| crystal | space group | case | method | result |
|---|---|---|---|---|
| La₃P₂N | Pnma, orthorhombic | - | the study of doping limits (r2SCAN, against HSE06's band edges) | EF − EV at the p-type doping limit 0.31 eV; n-type pinning energy below the CBM -1.20 eV |
| W3Mo4C5 | P-6m2 | - | r2SCAN meta-GGA | formation energy per atom 0.0 eV atom⁻¹ |
| Lu2InSi2 | P4/mbm | (210) surface | r2SCAN meta-GGA | vacuum work function 4.1 eV |
| Pb₂ThO₄ | P4/nmm, tetragonal | - | r2SCAN+U | formation energy per atom -2.6 eV atom⁻¹ |